TaMoN (P4/nmm, No. 129), Sb on the Mo site (Sb_Mo), on 1 of 8 sublattice sites by rev-vdW-DF2 → electronic DOS in a window of about ±0.4 eV centered on the Fermi energy 0.300 states/eV per atom
Ta5Nb2Co6 (R-3m, No. 166) by DFT-PBEsol → electronic DOS in a window of about ±0.4 eV centered on the Fermi energy 1.036 states/eV per atom, Hill shear modulus 116.4 GPa, Hill Young's modulus E_H 301.4 GPa, elastic stiffness coefficient c11 426.8 GPa, elastic stiffness coefficient c12 144.1 GPa, elastic stiffness coefficient c13 160.7 GPa
skutterudite LaRu4As12, Ir on the Ru site (Ir_Ru), on 1 of 8 sublattice sites by r²SCAN+SOC → electronic DOS in a window of about ±0.4 eV centered on the Fermi energy 0.367 states/eV per atom
Ni5Cu2Ga (I4/mmm, No. 139) by DFT-PBEsol → electronic DOS in a window of about ±0.4 eV centered on the Fermi energy 1.031 states/eV per atom, spin polarisation in the vicinity of the Fermi level -19.89 %, maximum site-projected spin moment 0.289 μB
CaZn2Al2 (I4/mmm, No. 139) by DFT-r2SCAN → electronic DOS in a window of about ±0.4 eV centered on the Fermi energy 0.322 states/eV per atom, Hill shear modulus 45.37 GPa, Hill Young's modulus E_H 111.6 GPa, elastic stiffness coefficient c11 129.7 GPa, elastic stiffness coefficient c12 25.71 GPa, elastic stiffness coefficient c13 47.86 GPa
Ru2PtAl3 (Cmmm, No. 65), neutral Ru monovacancy (V_Ru), 24-atom host supercell by DFT-r2SCAN → electronic DOS in a window of about ±0.4 eV centered on the Fermi energy 0.284 states/eV per atom
BaPd4SnP2 (P4/mmm), neutral P vacancy, 32-atom cell by DFT-r2SCAN → electronic DOS in a window of about ±0.4 eV centered on the Fermi energy 0.523 states/eV per atom
PtAg3 (Pm-3m, No. 221) by WC → electronic DOS in a window of about ±0.4 eV centered on the Fermi energy 0.361 states/eV per atom
Sc8C5 (C2/m, No. 12), neutral Sc monovacancy (V_Sc) (site 3 of 3), 26-atom host supercell by DFT-HSE06 → electronic DOS in a window of about ±0.4 eV centered on the Fermi energy 0.226 states/eV per atom
V12CoPd3 (Fm-3, No. 202) by DFT-r2SCAN → electronic DOS in a window of about ±0.4 eV centered on the Fermi energy 1.190 states/eV per atom, mixing enthalpy with respect to Pm-3n V3Co and Pm-3n V3Pd -1.325 meV atom⁻¹
Zr3In2Al (P4/mmm, No. 123), neutral antisite Al on the Zr sublattice (Al_Zr) (next to 8 In and 4 Zr), 24-atom host supercell by AM05 → electronic DOS in a window of about ±0.4 eV centered on the Fermi energy 0.638 states/eV per atom
IrCu7 (Fm-3m), Ag substituting for Cu (next to 10 Cu and 2 Ir), 1 in 28 by DFT-r2SCAN → electronic DOS in a window of about ±0.4 eV centered on the Fermi energy 0.475 states/eV per atom
Y2Pd3RhGe4 (C222), Au substituting for Pd (4-fold site), 1 in 9 by rev-vdW-DF2 → electronic DOS in a window of about ±0.4 eV centered on the Fermi energy 0.511 states/eV per atom
Cs2TaBr6 (Fm-3m, No. 225), neutral O interstitial defect (O_i), 36-atom host supercell by DFT-PBEsol → electronic DOS in a window of about ±0.4 eV centered on the Fermi energy 0.580 states/eV per atom
PtGe2 (Pnnm) by r²SCAN+SOC → electronic DOS in a window of about ±0.4 eV centered on the Fermi energy 0.367 states/eV per atom
Hf3ZrBi2P2 (P3m1, No. 156) by r²SCAN+SOC → electronic DOS in a window of about ±0.4 eV centered on the Fermi energy 0.285 states/eV per atom